According to HSE06 hybrid DFT, full-Heusler Co₂FeGe has an elastic constant C44 of 137.0 GPa, a largest spin moment on one atom of 3.309 μB, a Poisson's ratio (Hill average) of 0.273, a longitudinal speed of sound in a polycrystal of 6.213 km/s, a transverse speed of sound in a polycrystal of 3.473 km/s and an elastic Debye temperature of 507.2 K. According to HSE06 hybrid DFT, rhombohedral CdZn₆Te₇ (cadmium zinc telluride) (space group #160) has a calculated smallest direct gap of 1.910 eV. According to MS-PBEl, orthorhombic intermetallic Ta₂Ni₅Pd₅ (space group #47) has a reflectance at 589 nm of 59.66 %, a refractive index at 589 nm of 3.853, an extinction coefficient at 589 nm of 3.829, a refractive index at 193 nm of 1.157 and an extinction coefficient at 193 nm of 2.119. At the DFT (PBEsol) level, orthorhombic Al₄GaNP₄ (space group #44) (under uniaxial strain of -1% in the [001] direction) shows a volume of 18.1 Å³ per atom. At the mTASK level, trigonal MnSe (manganese selenide) (space group #164) (+2% biaxial strain in (0001), no Poisson relaxation) shows a magnetic moment of 0.00 μB per atom. According to DFT (PBEsol), trigonal intermetallic Co₇RuNi₂ (space group #156) has a volume of 10.7 Å³ per atom. At the r2SCAN+SOC level, CaPb2S3 (space group P-3m1) shows an electron effective mass of 0.22 electron masses. According to HSE06 hybrid DFT, trigonal intermetallic Nb₁₀Sn₇ (space group #162) (lattice parameters set to Nb₁₀Pb₇ values) has a density of states within about 0.4 eV of the Fermi level of 0.459 states/eV per atom.